Within r²SCAN, the (110) face of CoSn₄ [I4₁/acd] (t_film = 8.7 Å) is found to have a specific surface energy of 0.65 J/m2. Within r²SCAN, AgCrSe₃Sn [Cmcm] is found to have a density of states N(E) averaged over approximately EF ± 0.4 eV of 0.198 states/eV per atom, a spin polarization near the Fermi level of 66.33 % and a max. atomic spin moment ms of 3.076 μB. La substituting for Y in YPtSn [P31m] (1 in 9) was studied in r²SCAN, where its density of states N(E) averaged over approximately EF ± 0.4 eV equals 0.318 states/eV per atom. Within r²SCAN, the (10-10) surface of Zr3Ir2PdAl3 [P-62m] (18.5 Å film) is found to have a specific surface energy of 2.27 J/m2.